Calculated properties

With RPBE//rev-vdW-DF2, we obtain for the reaction Mo(CH2CHCH2)Cp(CO)2* → MoCp(CO)2* + CH2CHCH2* on Mo(321) precovered with 1.8 (Cp) per nm² (1.67 nm² surface supercell) (remark: the barrier may be far too high, as the path may not begin at the reactant's lowest pose; DFT didn't follow the whole path) an ETS − E(gas-phase reactant) of -0.71 eV.
With rev-vdW-DF2, we obtain for the reaction H2O2* → 2 OH* on Rh(111) precovered with 1.9 (EtCp) per nm² (1.57 nm² cell) (remark: this method missed its lab check on clean surfaces' barriers; any barrier to entering the layer is left out; the top lies below the separated reactants or products) an ETS − E(gas-phase reactant) of -0.68 eV.
With RPBE//rev-vdW-DF2, we obtain for the reaction Ir(C2H4)2(acac)* → Ir(CH3C(O)CC(CH3)O)(C2H4)2* + H* on Ir(211) precovered with 7.7 NH per nm² (1.82 nm² cell, acac: acetylacetonate) (remark: the barrier may be far too high, as the path may not begin at the reactant's lowest pose) an ETS − E(gas-phase reactant) of 3.62 eV.
With optB88-vdW//rev-vdW-DF2, we obtain for the dissociation of adsorbed CH3CH(CH3)OH into adsorbed CH3CH(CH2)OH and H on CO-precovered Ru(0001) (9.8 CO per nm²) (1.02 nm² surface supercell) (remark: the same calculation in rev-vdW-DF2 missed its lab check on clean surfaces' barriers; any barrier to entering the layer is left out) an ETS − E(gas-phase reactant) of -0.03 eV.
With optB88-vdW//rev-vdW-DF2, we obtain for SiH2I2(ads) → SiHI2(ads) + H(ads) on iPr-dad-precovered (0.6 nm⁻²) Co/Si-terminated CoSi(100) (1.56 nm² cell, iPr-dad: 1,4-diisopropyl-1,4-diazabutadiene) (remark: the same calculation in rev-vdW-DF2 missed its lab check on clean surfaces' barriers) an ETS − E(gas-phase reactant) of -2.29 eV.
With r2SCAN+rVV10//rev-vdW-DF2, we obtain for the reaction Ni(tmeda)Cl2* → Ni(CH3N(CH2)CH2CH2N(CH3)CH3)Cl2* + H* on Al/Ni-terminated NiAl(110) precovered with 21.9 Ni per nm² (1.64 nm² cell, tmeda: tetramethylethylenediamine) (remark: the same calculation in rev-vdW-DF2 missed its lab check on clean surfaces' barriers; may include the slab's own magnetism; the program warned about an electronic state; may be bound too weakly, as this method favours another spin) an ETS − E(gas-phase reactant) of -1.58 eV and a change in transition-state energy from the clean surface, with both energies relative to the gas of -1.44 eV.
With RPBE//rev-vdW-DF2, we obtain for the reaction Ni(CH2CHCH2)(Cp)* → Ni(Cp)* + CH2CHCH2* on Ni/Si-terminated NiSi(111) precovered with 5.2 Cl per nm² (1.16 nm² cell) (remark: the layer rearranges into a higher form than its reference, and a lower one may exist; the search may have missed a lower arrangement of the layer) an ETS − E(gas-phase reactant) of 2.28 eV.
With rev-vdW-DF2, we obtain for the reaction Co(tmeda)Cl2* → Co(CH3N(CH2)CH2CH2N(CH3)CH3)Cl2* + H* on Si-terminated CoSi2(111) precovered with 8.1 H per nm² (1.49 nm² cell, tmeda: tetramethylethylenediamine) (remark: this method missed its lab check on clean surfaces' barriers; the layer has a lower arrangement that the search missed; the barrier may be far too high, as the path may not begin at the reactant's lowest pose) an ETS − E(gas-phase reactant) of -0.08 eV.
Calculations on the splitting of surface-bound Si3H8 into adsorbed SiH3SiHSiH3 and one hydrogen adatom on the silicon-terminated (112) face of tetragonal WSi2 precovered with 14.5 fluorine atoms per square nanometer (1.24 nm² surface supercell) with r2SCAN+rVV10//rev-vdW-DF2 (remark: the same calculation in rev-vdW-DF2 missed its lab check on clean surfaces' barriers; the layer has a lower arrangement that the search missed; the surface itself rearranges; counts from the reactant's rearranged layer; the top may be too high, as its layer is in a higher form than the reactant's; may include a further rebuilding of the surface) yield an ETS − E(gas-phase reactant) of 0.15 eV and a change in transition-state energy from the clean surface, with both energies relative to the gas of 0.36 eV.
With optB88-vdW//rev-vdW-DF2, we obtain for the reaction Al(CH3CH(CH2)CH3)3* → Al(CH3CH(CH2)CH3)2* + CH3CH(CH2)CH3* on Al-terminated RuAl(100) precovered with 1.9 CH3CH(CH2)CH3 per nm² (1.61 nm² surface supercell) (remark: the same calculation in rev-vdW-DF2 missed its lab check on clean surfaces' barriers; any barrier to entering the layer is left out) an ETS − E(gas-phase reactant) of -1.20 eV.
With rev-vdW-DF2, we obtain for the reaction C2H2* → CHC* + H* on Ru/Si-terminated CsCl-type RuSi(110) precovered with 14.4 Si per nm² (0.97 nm² surface supercell) (remark: this method missed its lab check on clean surfaces' barriers; the barrier may be too high, as the path starts above the reactants' lowest state; the surface itself rearranges; the barrier may be too low, as DFT didn't follow the whole path) an ETS − E(gas-phase reactant) of -0.60 eV and a change in transition-state energy from the clean surface, with both energies relative to the gas of 0.09 eV.